Simulation summary

* Tl3In2P3S3 (Pmm2): B1WC (remark: doubtful: it includes the strain energy of another functional's geometry) mixing energy relative to In5P3S3 and Tl5P3S3 in the Pmm2 structure 4.999 meV per atom
* Tl4InP3S3 (Pmm2): rSCAN (remark: doubtful: it includes the strain energy of another functional's geometry) mixing energy relative to In5P3S3 and Tl5P3S3 in the Pmm2 structure 11.98 meV per atom